{"compound": "WGe₅C₆", "space_group": "C222", "system": "12 GPa", "method": "DFT (PBEsol)", "volume [Å³/atom]": 12}